Calculated properties

baddeleyite (ZrO2), gold substitutional on zirconium, charge -2, spin 1/2, about C1 symmetry, nucleus: Zr with 7 O at 2.07 to 2.30 Å, 3.05 Å from the atom with the most spin by PBEsol on HSE06 geometries (remark: hardly checked against measurements for such a metal; the isotropic part is numerically unsure by about 3 MHz; the isotropic part lacks core polarization) → isotropic component of the ⁹¹Zr hyperfine tensor 3.51 MHz